DFT results

Task: estimate the rev-vdW-DF2 result for SiI(a) → I(a) + Si(a) on the (110) face of molybdenum precovered with silicon at 16.9 atoms/nm² (1.12 nm² cell) (remark: this method missed its lab check on clean surfaces' barriers; the barrier may be too high, as the path starts above the reactants' lowest state; the saddle has no imaginary mode on a rigid slab; the clean surface's value is doubtful).
Answer: energy of the transition state less that on the clean surface, both relative to the gas 1.57 eV

Task: estimate the RPBE//rev-vdW-DF2 result for the reaction Ru(EtCp)(dmpd)* → Ru(cyclo[C(CHCH3)CHCHCHCH])(dmpd)* + H* on Ru(0001) precovered with 5.0 O per nm² (1.59 nm² cell, dmpd: 2,4-dimethylpentadienyl) (remark: the barrier may be too high, as the path starts above the reactants' lowest state).
Answer: energy of the transition state less that on the clean surface, both relative to the gas 0.40 eV

Q: What does rev-vdW-DF2 give for CO₂(ads) → CO(ads) + O(ads) on Rh(211) at an O precoverage of 15.0 nm⁻² (1.07 nm² cell) (remark: this method missed its lab check on clean surfaces' barriers; the barrier may be too high, as the path starts above the reactants' lowest state; the layer rearranges into a higher form than its reference, and a lower one may exist; the search may have missed a lower arrangement of the layer; it binds differently on the clean surface)?
A: The energy of the transition state less that on the clean surface, both relative to the gas is 2.35 eV.

Task: estimate the RPBE//rev-vdW-DF2 result for the reaction Ir(MeCp)(chd)* → Ir(cyclo[C(CH2)CHCHCHCH])(chd)* + H* on Ir(111) precovered with 5.0 O per nm² (1.61 nm² cell, chd: 1,3-cyclohexadiene).
Answer: energy of the transition state less that on the clean surface, both relative to the gas 0.12 eV